formula & symmetry & system & functional & calculated E$_{gap}$ [eV] \\
\hline
tetragonal GaAlTe$_{5}$ & I-4, #82 & - & PBEsol & 1.10 \\
Ca2HfO4 & Pbam & (100) surface, 5.7 Å film & HISS & 3.59 \\
tetragonal HfScN$_{2}$ & P4/mmm, #123 & - & r²SCAN+D3(BJ)+SOC & 0.00 \\
tetragonal Y$_{2}$CaO$_{2}$ & I4/mmm, #139 & (100) surface, 5.8 Å film & LDA & 0.00 \\
AgSO4 & I-4 & - & HSE06 & 0.00 \\
Ta10W8CoRu & I4/mmm & - & HSE12s & 0.00 \\
orthorhombic InTeS & Cmcm, #63 & (110) surface, 11.3 Å film & HSE12s+SOC & 0.00 \\
hexagonal Cu$_{3}$YMg$_{3}$ & P6$_{3}$/m, #176 & (0001) surface, 10.9 Å film & HISS & 0.00 \\